DFT results

According to MACE-MPA-0+D3(BJ) (machine-learned potential), the tin zinc telluride SnZnTe2 [R3m] has an elastic constant C44 of 9.52 GPa and a Voigt-Reuss-Hill Poisson ratio ν_VRH of 0.299.

According to PBEsol, a (010)-oriented intermetallic Fe3Co2 surface [Fmmm] (4.0 Å film) (remark: doubtful) has a net spin moment of 2.38 μB per atom.

According to PET-OMat-S (machine-learned potential), a neutral Hf vacancy in Cs2HfCl6 [Fm-3m] (36-atom cell, from the pure elements) has an E_f of 12.90 eV.

At the AM05 level, a neutral missing indium atom (site 1 of 3) in ordered In1.5Ga0.5O3 [R3] (40-atom cell, from the pure elements) (remark: doubtful: it includes the strain energy of another functional's geometry) shows an E_f of 8.57 eV.

At the PET-MAD-S 1.6 (machine-learned potential) level, Ga3Al3P4Sb2 [Pmm2] shows a heat of formation of -0.45 eV/atom.

At the MACE-MPA-0 (machine-learned potential) level, the cesium gold oxide CsAuO [Cmcm] (remark: doubtful: it relaxed to a cell whose proportions differ from the given one's by over 8%) shows a heat of formation of -0.90 eV/atom.

At the SevenNet-l3i5+D3(BJ) (machine-learned potential) level, a two-dimensional structure of paraguanajuatite (dibismuth triselenide) (3 layers) shows an energy of cleavage of 0.39 J/m2.

According to PBE0@PBE, a sulfur-on-nitrogen substitution in Sr2CN2Cl2 [C2/m] (25% S) (remark: doubtful) has a calculated width of the largest electronic gap close to E_F of 2.775 eV.

According to PBEsol, the (110) surface of Fe3Co2Al [P4/mmm] (7.9 Å film) has a net spin moment of 1.75 μB per atom.

At the LDA level, ordered AlSb0.25As0.75 [P-43m] shows a heat of formation of -0.40 eV/atom.

At the SCAN level, a two-dimensional structure of hafnium platinum sulfide HfPt2S6 [P-31m] (2 layers) shows a calculated VBM–CBM gap of 1.63 eV.

At the PET-MAD-S 1.6+D3(BJ) (machine-learned potential) level, a (111)-oriented antifluorite dilithium telluride surface [Fm-3m] (14.9 Å film) shows a surface energy γ of 0.39 J/m2.

According to PBE, the (11-20) surface of MoRh [P-6m2] (5.5 Å film) (remark: doubtful: it includes the strain energy of another functional's geometry) has a surface energy γ of 2.63 J/m2.

According to PET-OMAD-S+D3(BJ) (machine-learned potential), Sb4Se2STe3 [P1] has a volume of 26.8 A^3/atom.

According to PBE, intermetallic V3W [Fm-3m] has a volume of 14.2 A^3/atom.

At the HSE06@PBE level, the indium gallium aluminum nitride In2Ga3AlN6 [P3m1] shows a calculated width of the largest electronic gap close to E_F of 1.527 eV and a calculated energy of the lowest unoccupied state relative to the highest occupied state of 1.527 eV.